[GGA-PBEsol] Ag2PdPt5 (space group Amm2): average nearest-neighbor distance around Pd (CN = 12) = 2.787 Å
[r²SCAN] Fe4PdPt3 (space group C222): average nearest-neighbor distance around Pd (CN = 12) = 2.700 Å
[GGA-PBEsol] Nb2Co3Pd (space group C2): average nearest-neighbor distance around Pd (CN = 12) = 2.665 Å, average nearest-neighbor distance around Co (CN = 12) = 2.654 Å
[r²SCAN] PdPtAuCu2 (space group Cm): average nearest-neighbor distance around Pd (CN = 12) = 2.726 Å, average nearest-neighbor distance around Pt (CN = 12) = 2.725 Å
[GGA-PBEsol] PdRhCo3 (space group Cmmm): average nearest-neighbor distance around Pd (CN = 12) = 2.647 Å